Computed values

## unmodified aluminum (111), ordered monolayer of the thiol C2H6S (R-SH → RS* + ½ H2, R = ethyl), 4.84 molecules per nm², 1 per cell
BEEF-vdW on rev-vdW-DF2 geometries results
remark: not checked against measurements; a thicker slab binds a little more weakly
reaction energy per molecule (from the uncoated surface and the gas, negative if favourable): -1.06 eV

## pristine TiN(100), ordered monolayer of the carboxylic acid C13H23F3O2 (R-COOH → RCOO* + ½ H2, R = 12,12,12-trifluorododecyl), 3.74 molecules per nm², 1 per cell
r2SCAN+rVV10 on rev-vdW-DF2 geometries results
remark: not checked against measurements
reaction energy per molecule (from the uncoated surface and the gas, negative if favourable): -3.48 eV
work function of the uncoated surface: 2.80 eV

## bare m-ZrO2(001) surface, ordered monolayer of the phosphonic acid C4H11O3P (R-PO(OH)2 → RPO3H* + H*, R = butyl, H* on a surface anion), 3.73 molecules per nm², 1 per cell
r2SCAN+rVV10 on rev-vdW-DF2 geometries results
remark: not checked against measurements; the surface may rebuild to a lower form
reaction energy per molecule (from the uncoated surface and the gas, negative if favourable): -3.83 eV

## unmodified iridium (111), ordered monolayer of the amine C12H27N (R-NH2 → RNH2*, R = dodecyl), 5.24 molecules per nm², 1 per cell
r2SCAN+rVV10 on rev-vdW-DF2 geometries results
remark: not checked against measurements; a thicker slab probably binds a little more strongly
reaction energy per molecule (from the uncoated surface and the gas, negative if favourable): -1.99 eV

## unmodified nickel (111), ordered monolayer of the phosphonic acid C6H7O3P (R-PO(OH)2 → RPO3* + H2, R = phenyl), 4.81 molecules per nm², 2 per cell
rev-vdW-DF2 results
remark: not checked against measurements
reaction energy per molecule (from the uncoated surface and the gas, negative if favourable): -1.12 eV
reaction energy per area (from the uncoated surface and the gas, negative if favourable): -5.4 eV/nm²
work function of the uncoated surface: 5.36 eV

## unpassivated (110) face of rutile-structured TiO2, ordered monolayer of the thiol C7H8S (R-SH → RS* + H*, R = benzyl, H* on a surface anion), 5.23 molecules per nm², 2 per cell
optB88-vdW on rev-vdW-DF2 geometries results
remark: not checked against measurements; sensitive to the slab's thickness; not every molecule is bonded to the surface; protons moved, so the layer isn't quite the equation's product
reaction energy per molecule (from the uncoated surface and the gas, negative if favourable): -1.18 eV

## unmodified cobalt (0001), ordered monolayer of the thiol C11H22S (R-SH → RS* + ½ H2, R = undec-10-enyl), 5.44 molecules per nm², 2 per cell
BEEF-vdW on rev-vdW-DF2 geometries results
remark: not checked against measurements
reaction energy per molecule (from the uncoated surface and the gas, negative if favourable): -1.87 eV
work function of the uncoated surface: 5.14 eV

## pristine (10-10) surface of wurtzite ZnO, ordered monolayer of the phosphonic acid C10H6F17O3P (R-PO(OH)2 → RPO3H* + H*, R = 1H,1H,2H,2H-perfluorodecyl, H* on a surface anion), 2.39 molecules per nm², 2 per cell
BEEF-vdW on rev-vdW-DF2 geometries results
remark: not checked against measurements
reaction energy per molecule (from the uncoated surface and the gas, negative if favourable): -3.76 eV

## bare rutile GeO2(110), ordered monolayer of the carboxylic acid C19H38O2 (R-COOH → RCOO* + H*, R = octadecyl, H* on a surface anion), 2.8 molecules per nm², 1 per cell
r2SCAN+rVV10 on rev-vdW-DF2 geometries results
remark: not checked against measurements; sensitive to the slab's thickness
reaction energy per molecule (from the uncoated surface and the gas, negative if favourable): -3.82 eV

## pristine α-Al2O3(1-102), ordered monolayer of the phosphonic acid C12H27O3P (R-PO(OH)2 → RPO3H* + H*, R = dodecyl, H* on a surface anion), 2.74 molecules per nm², 2 per cell
r2SCAN+rVV10 on rev-vdW-DF2 geometries results
remark: not checked against measurements; protons moved, so the layer isn't quite the equation's product
reaction energy per molecule (from the uncoated surface and the gas, negative if favourable): -5.18 eV

## bare tetragonal SrTiO3(001), SrO-ended, ordered monolayer of the carboxylic acid C11H5F17O2 (R-COOH → RCOO* + H*, R = 1H,1H,2H,2H-perfluorodecyl, H* on a surface anion), 3.3 molecules per nm², 1 per cell
BEEF-vdW on rev-vdW-DF2 geometries results
remark: not checked against measurements
reaction energy per molecule (from the uncoated surface and the gas, negative if favourable): -2.74 eV

## bare monoclinic HfO2(001), ordered monolayer of the phosphonic acid C11H26NO3P (R-PO(OH)2 → RPO3H* + H*, R = 11-aminoundecyl, H* on a surface anion), 2.53 molecules per nm², 2 per cell
rev-vdW-DF2 results
remark: not checked against measurements; the surface may rebuild to a lower form; protons moved, so the layer isn't quite the equation's product; includes a rearrangement of the surface
reaction energy per molecule (from the uncoated surface and the gas, negative if favourable): -4.60 eV
reaction energy per area (from the uncoated surface and the gas, negative if favourable): -11.6 eV/nm²